First-principles data

At the MACE-MPA-0+D3(BJ) (machine-learned potential) level, ordered SnGe1.5Si0.5N4 in C2 (+2.4% isotropic strain within the (001) plane) shows an energy difference ΔE with respect to the unstrained lattice of 13.82 meV/atom and an average of the two in-plane principal stresses (tension taken as positive) of 7.255 GPa.
At the PET-MAD-S 1.6 (machine-learned potential) level, stishovite (SiO2) in P42/mnm (+1.2% shear strain between [100] and [001]) shows an energy difference ΔE with respect to the unstrained lattice of 0.868 meV/atom and a shear stress of 3.023 GPa.
According to DFT (PBEsol), M'-YTaO4 in P2/c (under uniaxial strain of +1% in the [001] direction) has an energy difference ΔE with respect to the unstrained lattice of 0.830 meV/atom and a uniaxial stress (+ tensile, − compressive) of 2.349 GPa.
According to DFT (PBE), Al2 Bi1 La1 O6 in R32 (-1.5% isotropic strain within the (0001) plane) has an energy difference ΔE with respect to the unstrained lattice of 6.894 meV/atom and an average of the two in-plane principal stresses (tension taken as positive) of -6.523 GPa.
According to CHGNet 0.3.0 (machine-learned potential), Pb2FeNbO6 in P4/mmm (-1.2% biaxial strain in the (001) plane) (remark: not the ground state) has an energy difference ΔE with respect to the unstrained lattice of 3.632 meV/atom and an average of the two in-plane principal stresses (tension taken as positive) of -3.770 GPa.
According to WC, Hg3 S5 Se1 Zn3 in P3m1 (-2% isotropic strain within the (0001) plane) has an energy difference ΔE with respect to the unstrained lattice of 5.525 meV/atom and an average of the two in-plane principal stresses (tension taken as positive) of -1.973 GPa.
At the revTPSS level, zinc-blende InSb in F-43m (+1.5% biaxial strain in the (001) plane) shows an energy difference ΔE with respect to the unstrained lattice of 2.008 meV/atom and an average of the two in-plane principal stresses (tension taken as positive) of 0.780 GPa.
According to PET-OMat-S (machine-learned potential), Zn3TlPAs2 in P-6m2 (-1% biaxial strain in the (0001) plane) has an energy difference ΔE with respect to the unstrained lattice of 1.372 meV/atom and an average of the two in-plane principal stresses (tension taken as positive) of -0.997 GPa.
At the PET-OMat-S (machine-learned potential) level, B4 Ir6 La1 Lu1 in P6/mmm (under uniaxial strain of +3% in the [0001] direction) shows an energy difference ΔE with respect to the unstrained lattice of 6.437 meV/atom and a uniaxial stress (+ tensile, − compressive) of 5.454 GPa.
According to PET-MAD-S 1.6+D3(BJ) (machine-learned potential), Mo4S5Se3 in Pm (-0.8% biaxial strain in the (001) plane) has an energy difference ΔE with respect to the unstrained lattice of 1.915 meV/atom and an average of the two in-plane principal stresses (tension taken as positive) of -2.067 GPa.
According to SevenNet-l3i5 (machine-learned potential), SnSiO4 in Cmmm (-3% biaxial strain in the (001) plane, other dimensions held) has an energy difference ΔE with respect to the unstrained lattice of 26.75 meV/atom and an average of the two in-plane principal stresses (tension taken as positive) of -14.46 GPa.
According to Stillinger-Weber (force field), wurtzite HgTe in P63mc (+1.5% biaxial strain in the (11-20) plane) has an energy difference ΔE with respect to the unstrained lattice of 2.905 meV/atom and an average of the two in-plane principal stresses (tension taken as positive) of 0.919 GPa.
At the GFN1-xTB (tight binding) level, S2 W1 in P63/mmc (+2% isotropic strain within the (0001) plane) shows an energy difference ΔE with respect to the unstrained lattice of 9.755 meV/atom and an average of the two in-plane principal stresses (tension taken as positive) of 4.451 GPa.
According to DFT (PBEsol), ordered Ga0.25Al0.75N in P3m1 (under uniaxial strain of -0.8% in the [0001] direction) has an energy difference ΔE with respect to the unstrained lattice of 0.831 meV/atom and a uniaxial stress (+ tensile, − compressive) of -2.585 GPa.
According to SevenNet-0 (machine-learned potential), C2 Si1 Ta1 Ti2 in P-6m2 (under uniaxial strain of +0.8% in the [11-20] direction) has an energy difference ΔE with respect to the unstrained lattice of 0.536 meV/atom and a uniaxial stress (+ tensile, − compressive) of 1.725 GPa.
According to PBE+D3, ordered CdS0.5Te0.5 in P3m1 (under uniaxial strain of +1% in the [11-20] direction) has an energy difference ΔE with respect to the unstrained lattice of 0.322 meV/atom and a uniaxial stress (+ tensile, − compressive) of 0.367 GPa.
According to GFN1-xTB (tight binding), ordered AlP0.8As0.2 in Imm2 (uniaxial ε_[100] = -3%, ε_⊥ = 0) has an energy difference ΔE with respect to the unstrained lattice of 8.060 meV/atom and a uniaxial stress (+ tensile, − compressive) of -4.144 GPa.
At the DFT (PBEsol) level, Al1 Ga1 In1 Sb3 in P3m1 (under uniaxial strain of -2% in the [1-100] direction) shows an energy difference ΔE with respect to the unstrained lattice of 2.389 meV/atom and a uniaxial stress (+ tensile, − compressive) of -1.288 GPa.
According to SevenNet-l3i5 (machine-learned potential), Cr2 Fe1 K1 O8 in C2/m (+2% isotropic strain within the (001) plane) has an energy difference ΔE with respect to the unstrained lattice of 3.034 meV/atom and an average of the two in-plane principal stresses (tension taken as positive) of 1.494 GPa.
At the SevenNet-l3i5 (machine-learned potential) level, hexagonal close-packed Li (biaxially strained by +3.6% in the (11-20) plane, cell otherwise fixed) shows an energy difference ΔE with respect to the unstrained lattice of 4.369 meV/atom and an average of the two in-plane principal stresses (tension taken as positive) of 0.982 GPa.
According to Stillinger-Weber (force field), Hg3 Se1 Te2 in P3m1 (under uniaxial strain of -2.4% in the [0001] direction) has an energy difference ΔE with respect to the unstrained lattice of 2.853 meV/atom and a uniaxial stress (+ tensile, − compressive) of -1.187 GPa.
At the CHGNet 0.3.0+D3(BJ) (machine-learned potential) level, Al1 In1 S3 in Cm (uniaxial ε_[010] = -3%, ε_⊥ = 0) shows an energy difference ΔE with respect to the unstrained lattice of 4.699 meV/atom and a uniaxial stress (+ tensile, − compressive) of -2.754 GPa.
According to PET-OMAD-S (machine-learned potential), Ru2 Ti1 W1 in P4/mmm (+3% isotropic strain within the (001) plane) has an energy difference ΔE with respect to the unstrained lattice of 22.91 meV/atom and an average of the two in-plane principal stresses (tension taken as positive) of 7.832 GPa.
According to PET-OMat-S (machine-learned potential), Fe2RuPd2Ni3 in Pmm2 (+1.5% biaxial strain in the (010) plane) has an energy difference ΔE with respect to the unstrained lattice of 4.370 meV/atom and an average of the two in-plane principal stresses (tension taken as positive) of 3.593 GPa.
At the MS2 level, Ag1 Cu1 in P4/mmm (under uniaxial strain of -3% in the [001] direction) (remark: doubtful: the k-mesh, or the interpolation on it, may be too coarse) shows an energy difference ΔE with respect to the unstrained lattice of 4.181 meV/atom and a uniaxial stress (+ tensile, − compressive) of -1.860 GPa.
At the EAM (force field) level, Co6 Fe1 Pt1 in P4/mmm (+3.6% [001]/[100] shear strain) shows an energy difference ΔE with respect to the unstrained lattice of 4.646 meV/atom and a shear stress of 3.619 GPa.
According to rev-vdW-DF2, wurtzite AlN in P63mc (+3.6% biaxial strain in the (0001) plane) has an energy difference ΔE with respect to the unstrained lattice of 35.11 meV/atom and an average of the two in-plane principal stresses (tension taken as positive) of 13.86 GPa.
At the DFT (PBE) level, ordered PbHf0.5Ti0.5O3 in Pmm2 (+0.8% isotropic strain within the (001) plane) shows an energy difference ΔE with respect to the unstrained lattice of 0.975 meV/atom and an average of the two in-plane principal stresses (tension taken as positive) of 1.521 GPa.
According to PET-OMat-S (machine-learned potential), Al8 B1 C5 in R-3m (under uniaxial strain of -1.6% in the [0001] direction) has an energy difference ΔE with respect to the unstrained lattice of 2.892 meV/atom and a uniaxial stress (+ tensile, − compressive) of -4.670 GPa.
According to PET-OMAD-S (machine-learned potential), I2 Li4 Se2 Sr1 in P4/mmm (under uniaxial strain of -2% in the [110] direction) has an energy difference ΔE with respect to the unstrained lattice of 1.582 meV/atom and a uniaxial stress (+ tensile, − compressive) of -0.946 GPa.
According to MACE-MPA-0 (machine-learned potential), rocksalt AgCl (under uniaxial strain of -1.6% in the [001] direction) has an energy difference ΔE with respect to the unstrained lattice of 0.189 meV/atom and a uniaxial stress (+ tensile, − compressive) of -0.173 GPa.
According to GFN1-xTB (tight binding), S8 Sn1 Ti2 Zr1 in C2/m (under uniaxial strain of +1.5% in the [100] direction) (remark: doubtful: it relaxed to a cell whose proportions differ from the given one's by over 8%) has an energy difference ΔE with respect to the unstrained lattice of 0.189 meV/atom and a uniaxial stress (+ tensile, − compressive) of 0.534 GPa.